| compound | symmetry | system | method | remark | result |
|---|---|---|---|---|---|
| Mg2SiO4 | No. 227 | Mo substituting for Mg, site fraction 1/16 | DFT-PBEsol | - | net spin magnetic moment per cell 2 μB; maximum site-projected spin moment 1.255 μB |
| alpha-Ti | - | Sr at a substitutional site, doped with 5.56% strontium | hybrid DFT (HSE06) | - | average DOS within approximately ±0.4 eV of the Fermi level 0.730 states/eV per atom |
| YbZnSn | No. 186 | - | optB86b-vdW | doubtful | average DOS within approximately ±0.2 eV of the Fermi level 0.136 states/eV per atom |
| Au3Ag7Sn | P3m1 | neutral Ag vacancy (next to 7 Ag, 2 Au and 2 Sn), 33-atom cell | DFT (r2SCAN) | - | average DOS within approximately ±0.4 eV of the Fermi level 0.279 states/eV per atom |
| Nb6C3N | No. 146 | B substituting for C (site 1 of 3), site fraction 1/12 | hybrid DFT (HSE06) | - | average DOS within approximately ±0.4 eV of the Fermi level 0.367 states/eV per atom |
| H2P2ZrO6 | P-3 | - | r²SCAN+D3(BJ) | - | calculated direct band gap 5.059 eV |
| CsAgO | No. 139 | - | MACE-MPA-0 (machine-learned potential) | - | elastic modulus C44 2.11 GPa; Poisson's ratio (Hill) 0.386; vL (polycrystal) 2.386 km/s; polycrystalline shear wave velocity 1.029 km/s; ΘD (elastic) 113.8 K |
| CaLaAgSi3 | No. 69 | Zn substituting for Si (site 1 of 2), site fraction 1/12 | DFT (r2SCAN) | - | average DOS within approximately ±0.4 eV of the Fermi level 0.336 states/eV per atom |
| Mg4RhCu3 | No. 123 | neutral antisite Rh on the Cu sublattice (site 1 of 3), 32-atom supercell, elemental reference states | DFT (r2SCAN) | - | formation enthalpy -1.06 eV |
| SbSe2 | No. 12 | sheet, 2-layer stack | r²SCAN+D3(BJ) | - | E_vac − E_VBM 5.24 eV |
| (100) ordered NaIn0.5Ga0.5Se2 surface | No. 82 | d_slab = 10.1 Å | optB88-vdW | - | E_vac − E_CBM 3.95 eV |
| CaMg2Cu4 | No. 139 | - | DFT (r2SCAN) | - | average DOS within approximately ±0.4 eV of the Fermi level 0.366 states/eV per atom |
| lautite (CuAsS) | - | - | r²SCAN+rVV10 | - | average DOS within approximately ±0.4 eV of the Fermi level 0.075 states/eV per atom |
| BaMg2Zn2Ge2 | No. 166 | - | PET-OMat-S (machine-learned potential) | - | formation energy from the elements -0.30 eV atom⁻¹ |
| (11-20) ordered CaCuP0.5As0.5 surface | No. 187 | d_slab = 4.1 Å | hybrid DFT (HSE06) | - | E_vac − E_VBM 4.23 eV |
| Y3Rh2 | R-3 | neutral H interstitial, 30-atom cell | hybrid DFT (HSE06) | - | average DOS within approximately ±0.4 eV of the Fermi level 0.506 states/eV per atom |